Computed values

## tetragonal ScZr4N4(001) slab (space group No. 87), t_film = 9.1 Å
r2SCAN results
density of states N(E) averaged over approximately E_F ± 0.2 eV: 0.456 states/eV per atom

## WIr3Co2, (110) film, about 8 Å thick (on the ordered crystal's own axes), with Ru for the outermost Co
PBEsol results
density of states N(E) averaged over approximately E_F ± 0.2 eV: 1.276 states/eV per atom
near-E_F spin polarization: -15.42 %
maximum local spin moment: 0.902 μB

## Pd3Ni, (0001) slab, about 9 Å thick, with cobalt in place of the outermost palladium
r2SCAN results
density of states N(E) averaged over approximately E_F ± 0.2 eV: 1.019 states/eV per atom
near-E_F spin polarization: -68.14 %
maximum local spin moment: 2.143 μB

## Nb3W2Mo4 (space group P-3m1), (10-10) surface, 15.5 Å film
r2SCAN results
density of states N(E) averaged over approximately E_F ± 0.2 eV: 0.647 states/eV per atom

## tetragonal SrCa2Ga (space group No. 123)
HSE06 results
density of states N(E) averaged over approximately E_F ± 0.2 eV: 0.657 states/eV per atom

## tetragonal Y2Sb (space group No. 129)
r2SCAN results
density of states N(E) averaged over approximately E_F ± 0.2 eV: 0.740 states/eV per atom

## trigonal Fe2Al (space group No. 164)
v2-sregTM results
density of states N(E) averaged over approximately E_F ± 0.2 eV: 0.484 states/eV per atom
⟨v_F⟩: 5.022 10⁵ m/s
near-E_F spin polarization: -13.44 %
maximum local spin moment: 2.214 μB

## tetragonal YGeS(100) slab (space group No. 139), t_film = 7.5 Å
vdW-DF3-opt2 results
density of states N(E) averaged over approximately E_F ± 0.2 eV: 0.474 states/eV per atom

## tetragonal TiNb4C4(001) slab (space group No. 87), t_film = 6.7 Å
HSE06 results
remark: doubtful
density of states N(E) averaged over approximately E_F ± 0.2 eV: 0.274 states/eV per atom

## tetragonal RhCoNiAl3(110) slab (space group No. 99), t_film = 8.2 Å
r2SCAN results
density of states N(E) averaged over approximately E_F ± 0.2 eV: 0.348 states/eV per atom
near-E_F spin polarization: -9.46 %
maximum local spin moment: 1.069 μB

## tetragonal RuCuAl4 (space group No. 123)
PBEsol results
remark: doubtful: the k-mesh, or the interpolation on it, may be too coarse
density of states N(E) averaged over approximately E_F ± 0.2 eV: 0.463 states/eV per atom

## monoclinic CoNi4Cu5 (space group No. 12)
HSE06 results
density of states N(E) averaged over approximately E_F ± 0.2 eV: 0.251 states/eV per atom
near-E_F spin polarization: -13.28 %
maximum local spin moment: 2.048 μB

## orthorhombic CrMoAs2 (space group No. 26)
LDA results
density of states N(E) averaged over approximately E_F ± 0.2 eV: 0.847 states/eV per atom

## monoclinic Au3Ag2In2(100) slab (space group No. 12), t_film = 17.7 Å
PBEsol results
density of states N(E) averaged over approximately E_F ± 0.2 eV: 0.325 states/eV per atom

## orthorhombic Rh6NiAl5(010) slab (space group No. 65), t_film = 6.3 Å
r2SCAN results
density of states N(E) averaged over approximately E_F ± 0.2 eV: 0.571 states/eV per atom
near-E_F spin polarization: -23.37 %
maximum local spin moment: 0.989 μB

## hexagonal ZrNbW2N4 (space group No. 187)
r2SCAN results
density of states N(E) averaged over approximately E_F ± 0.2 eV: 0.192 states/eV per atom

## Sr4RhAg, (010) slab, around 14 Å in thickness, indices relative to the ordered structure's axes, outermost Sr exchanged for La
WC results
density of states N(E) averaged over approximately E_F ± 0.2 eV: 0.857 states/eV per atom

## BaLaAu4 (space group P6/mmm), (11-20) surface, 4.8 Å film
HSE06 results
remark: doubtful
density of states N(E) averaged over approximately E_F ± 0.2 eV: 0.358 states/eV per atom

## tetragonal BaPtIn3(100) slab (space group No. 129), t_film = 9.6 Å
vdW-DF3-opt1 results
density of states N(E) averaged over approximately E_F ± 0.2 eV: 0.628 states/eV per atom

## orthorhombic BaRu2Ge2(100) slab (space group No. 70), t_film = 11.0 Å
BEEF-vdW results
density of states N(E) averaged over approximately E_F ± 0.2 eV: 0.644 states/eV per atom

## BaAl2Ge2 (space group I4/mmm), (101) surface, 12.1 Å film
LDA results
density of states N(E) averaged over approximately E_F ± 0.2 eV: 0.269 states/eV per atom

## cubic Ca2AgIn(110) slab (space group No. 225), t_film = 5.3 Å
r2SCAN results
remark: doubtful
density of states N(E) averaged over approximately E_F ± 0.2 eV: 0.469 states/eV per atom

## tetragonal Y8Al(110) slab (space group No. 139), t_film = 14.8 Å
AM05 results
density of states N(E) averaged over approximately E_F ± 0.2 eV: 1.545 states/eV per atom

## AgBrCl (space group Cm)
rVV10 results
density of states N(E) averaged over approximately E_F ± 0.2 eV: 0.711 states/eV per atom
⟨v_F⟩: 3.251 10⁵ m/s
Hill-averaged shear modulus G_H: 8.18 GPa
Young's modulus (Voigt–Reuss–Hill average): 22.18 GPa
isotropic Poisson ratio (VRH): 0.355

## orthorhombic ZrInSb2(010) slab (space group No. 38), t_film = 5.9 Å
r2SCAN results
remark: doubtful
density of states N(E) averaged over approximately E_F ± 0.2 eV: 0.554 states/eV per atom

## monoclinic TaSnSSe3 (space group No. 6), two-dimensional structure, 2 layers thick
r²SCAN+rVV10 results
density of states N(E) averaged over approximately E_F ± 0.2 eV: 0.390 states/eV per atom

## tetragonal IrCoGe2(110) slab (space group No. 123), t_film = 4.1 Å
vdW-DF2 results
density of states N(E) averaged over approximately E_F ± 0.2 eV: 0.962 states/eV per atom
near-E_F spin polarization: -43.93 %
maximum local spin moment: 0.863 μB

## monoclinic MoVSe4 (space group No. 6), two-dimensional structure, 2 layers thick
r2SCAN results
density of states N(E) averaged over approximately E_F ± 0.2 eV: 0.596 states/eV per atom

## orthorhombic CoPd5 (space group No. 65)
HSE03 results
density of states N(E) averaged over approximately E_F ± 0.2 eV: 0.418 states/eV per atom
near-E_F spin polarization: -48.41 %
maximum local spin moment: 2.543 μB

## TiTa2Nb6 (space group C2/m), (001) surface, 10.0 Å film
PBEsol results
density of states N(E) averaged over approximately E_F ± 0.2 eV: 1.458 states/eV per atom

## monoclinic VPt2S4Te2 (space group No. 12), two-dimensional structure, 2 layers thick
rVV10 results
density of states N(E) averaged over approximately E_F ± 0.2 eV: 0.242 states/eV per atom
maximum local spin moment: 1.193 μB

## orthorhombic Ti2Zn5Si(100) slab (space group No. 55), t_film = 10.9 Å
PBEsol results
density of states N(E) averaged over approximately E_F ± 0.2 eV: 0.622 states/eV per atom